DFT results

LDA predicts that TlKO (C2/m) has a hole mass (harmonic mean over directions) of 1.525 m_e.